At the PET-OMAD-S (machine-learned potential) level, cubic titanium trialuminide (uniaxial strain ε = +1% along [110]) (remark: without LO-TO splitting) shows a highest optical phonon frequency at Γ of 337 cm⁻¹.